Computed values

[HSE06] BeCdHgTe3 (space group Cm): elastic Debye temperature = 191.5 K
[PBEsol] Cs6RbKAg4P4 (space group Cm): formation energy = -0.32 eV/atom
[PBEsol+D3(BJ)] GeSe2 (germanium(IV) selenide) (space group P3121, #152): electron effective mass = 0.49 m_e
[RPA@PBEsol] Mn2CoSi (space group F-43m) (remark: doubtful: it includes the strain energy of another functional's geometry): formation energy = -0.30 eV/atom
[r²SCAN+rVV10] Co1 In1 Y1 (space group C2/m, #12) (remark: doubtful: it includes the strain energy of another functional's geometry): formation energy = -0.28 eV/atom
[rSCAN] A15 trivanadium silicide (space group Pm-3n, #223), under uniaxial strain of +1% in the [110] direction: density of states within about 0.2 eV of the Fermi level = 1.418 states/eV per atom
[GLLB-SC] CsGeTaS5 (space group P-1) (remark: doubtful): hole mass (harmonic mean over directions) = 0.739 m_e
[r²SCAN] Nb3 O10 V1 (space group P1, #1), biaxially strained by +0.8% in the (001) plane: longest distance from Nb to its first shell of neighbours = 2.330 Å, strain normal to the (001) plane = -0.470 %
[rVV10] Al4 Co3 (space group I4/mmm, #139), biaxially strained by -0.75% in the (001) plane: magnetic moment = 0.37 μB/atom
[r²SCAN] In1 Ru2 Y3 (space group P4/mmm, #123): volume = 21.9 Å³/atom
[vdW-DF3-opt1] Bi1 O6 Pb2 Sc1 (space group Fm-3m, #225): volume = 14.2 Å³/atom
[HSE06] Pb3O4 (lead tetroxide) (space group Pbam, #55), under uniaxial strain of +1% in the [100] direction: calculated band gap = 2.08 eV [measured: unstrained Pb3O4 (red lead, P42/mbc): band gap = 2.14 eV]
[r²SCAN] Au2 B1 In1 S4 (space group I-4, #82): volume = 19.8 Å³/atom
[rev-vdW-DF2] S8 Ta5 (space group C2/m, #12), at p = 3 GPa: density of states within about 0.4 eV of the Fermi level = 0.347 states/eV per atom
[PET-MAD-S 1.6+D3(BJ) (machine-learned potential)] As1 Br1 Te1 (space group P3m1, #156): volume = 28.9 Å³/atom
[r²SCAN] ZnSe (zinc(II) selenide) (space group P42/mnm, #136), +1.5% biaxial strain parallel to (100), zero out-of-plane strain: hole mass (harmonic mean over directions) = 0.431 m_e, energy relative to the unstrained cell = 4.617 meV/atom, mean in-plane stress, positive in tension = 2.117 GPa [measured: unstrained ZnSe (phase not stated): hole mass = 0.6 m_e (300 K, zincblende and wurtzite not distinguished)]